Calculated properties

V_N defect in the interface region of SiO$_{2}$ on GaN(1$\bar{1}$00) (6.2 Å from the interface 2 plane, in GaN, coordinated to 4 Ga) was studied in HSE06 (remark: one site in one model; this method missed its lab check), where its +3/+1 CTL relative to the GaN VBM equals 0.38 eV, its distance below the GaN CBM of the Fermi level at which charge states +3 and +1 have equal formation energy equals 2.83 eV, its ε(+3/+1) − E$_{VBM}$, a-SiO$_{2}$ equals 1.65 eV, its depth of the (+3/+1) defect level below the conduction band edge of amorphous SiO$_{2}$ equals 5.82 eV, its +1/0 CTL relative to the GaN VBM equals 3.02 eV and its distance below the GaN CBM of the Fermi level at which charge states +1 and 0 have equal formation energy equals 0.19 eV.
V_O defect in the interface region of Al$_{2}$O$_{3}$ on GaN(0001) (interface 2, GaN (000$\bar{1}$) (N face)/amorphous Al$_{2}$O$_{3}$, d = 3.2 Å into the Al$_{2}$O$_{3}$, site bonded to 3 Al atoms) was studied in HISS (remark: one site in one model; the glass itself may hold the carrier; includes a wider rearrangement of the stack; not converged with the cell's size; a lower structure may be missing; the same calculation in HSE06 missed its lab check), where its +2/+1 CTL relative to the GaN VBM equals 3.30 eV.
interstitial H near Si$_{3}$N$_{4}$ on polar GaN faces (interface 2: Si$_{3}$N$_{4}$ on N-face GaN(000$\bar{1}$), distance into amorphous Si$_{3}$N$_{4}$: 2.5 Å, coordination at charge +1: 1 N, at charge -1: 1 Si) was studied in HSE06 (remark: one site in one model; one charge is only metastable; its depth differs with its charge; this method missed its lab check), where its +1/-1 CTL relative to the GaN VBM equals 3.30 eV, its distance below the GaN CBM of the Fermi level at which charge states +1 and -1 have equal formation energy equals -0.09 eV, its ε(+1/-1) − E$_{VBM}$, a-Si$_{3}$N$_{4}$ equals 2.95 eV and its depth of the (+1/-1) defect level below the conduction band edge of amorphous Si$_{3}$N$_{4}$ equals 1.50 eV.